Computed values

| Compound | Symmetry | System | Theory | HSE06 independent-particle refractive index in the long-wavelength limit | Long-wavelength birefringence in the independent-particle approximation with HSE06 bands |
|---|---|---|---|---|---|
| cubic ZrOS | - | wavelength: 155 | HSE06 with independent particles, at long wavelengths | 2.51 | 0.000 |
| CrTiNbO6 | P312 | wavelength: 193 | HSE06 with independent particles, at long wavelengths | 2.37 | 0.031 |
| ZnSnO2 | Pbca | wavelength: 589 | HSE06 with independent particles, at long wavelengths | 2.08 | 0.018 |
| CrNbVO6 | P312 | wavelength: 193 | HSE06 with independent particles, at long wavelengths | 2.42 | 0.157 |
| BaPdF6 | R-3m | wavelength: 193 | HSE06 with independent particles, at long wavelengths | 1.71 | 0.055 |
| Bi2FeCrO6 | R3 | wavelength: 193 | HSE06 with independent particles, at long wavelengths | 2.39 | 0.066 |
| TlPdF5 | P2_12_12_1 | wavelength: 193 | HSE06 with independent particles, at long wavelengths | 1.92 | 0.081 |
| PbTi3O7 | P2_1/m | wavelength: 193 | HSE06 with independent particles, at long wavelengths | 2.24 | 0.056 |